Compound & Space group & Case & Method & Result & experiment \\
\hline
Tc2MnB & Cmcm & double counting: fixed, kelvin: 600 & PBEsol+DMFT at 600 K with a fixed double counting, paramagnetic & paramagnet's gap by DMFT 0.0 eV; lasting local moment by DMFT 2.40 μB; instantaneous local moment by DMFT 2.91 μB & - \\
InMo3S3 & P63/m & (11-20) surface & r²SCAN+rVV10 & surface energy 0.34 J/m² & - \\
ScFe2P & Fm-3m & - & r2SCAN meta-GGA & net magnetic moment 0.00 μB per atom & - \\
Ba$_4$Mn$_2$Ta$_2$O$_{11}$F & P4$_2$/mmc, tetragonal & - & r2SCAN meta-GGA & formation energy -3.08 eV per atom & - \\
(10$\bar{1}$0)-oriented MnFe$_6$Ga surface & P$\bar{6}$m2, hexagonal & - & r2SCAN meta-GGA & surface energy 1.83 J/m² & - \\
Y$_9$C & P6$_3$/mmc, hexagonal & - & r2SCAN meta-GGA & density 4.42 g/cm³; energy above competing phases 7 meV/atom; cohesive energy 4.59 eV/atom; states at Fermi level 0.61 per eV per atom & - \\
AlAsO$_4$ & P$\bar{4}$2$_1$m, tetragonal & - & r2SCAN meta-GGA & bulk modulus 237 GPa & AlAsO4 (trigonal, P3121): bulk modulus 36 GPa \\
Ba$_5$Fe$_8$Co$_2$As$_{10}$ & I4/m, tetragonal & - & r2SCAN meta-GGA & net magnetic moment 0.00 μB per atom & - \\
CaPtOF$_2$ & Ama2, orthorhombic & - & r2SCAN meta-GGA & volume 13.8 Å³ per atom & - \\
Tl$_3$HSe$_2$O$_8$ & C2/m, monoclinic & - & r2SCAN meta-GGA & volume 16.8 Å³ per atom & - \\
SiP$_2$O$_7$ & C2/c, monoclinic & - & HSE06 hybrid DFT & calculated least direct gap 7.39 eV & - \\
(001)-oriented Hf$_3$Te surface & C2/m, monoclinic & - & r2SCAN meta-GGA & work function 4.73 eV & - \\